Calculated properties

Q: What does PBEsol give for AlNiCoFe (P4mm)?
A: The density of states within about 0.2 eV of the Fermi level is 0.918 states/eV per atom, the mean Fermi velocity is 2.301 10⁵ m/s, the spin polarisation near the Fermi level is -59.85 % and the largest spin moment on one atom is 2.751 μB.

Task: estimate the r²SCAN result for hcp elemental ruthenium.
Answer: density of states within about 0.2 eV of the Fermi level 0.756 states/eV per atom

Q: What does PW91 give for PbAl2SrO6 (P4/mmm)?
A: The density of states within about 0.2 eV of the Fermi level is 0.709 states/eV per atom.

Q: What does AM05 give for VMoGe2Si2 (F222) (on the lattice of TiMoGe2Si2)?
A: The density of states within about 0.2 eV of the Fermi level is 0.591 states/eV per atom.